Crystal, Space group, System, Theory, Result
tetragonal Ga3 Os1, "P42/mnm, tetragonal", +2.4% isotropic strain within the (001) plane, r2SCAN, strain energy 14.17 meV/atom; mean biaxial stress (tension positive) 5.114 GPa
monoclinic Al2 As2 Cs2 S1, "C2/m, monoclinic", -, r2SCAN, calculated E_g^dir 2.184 eV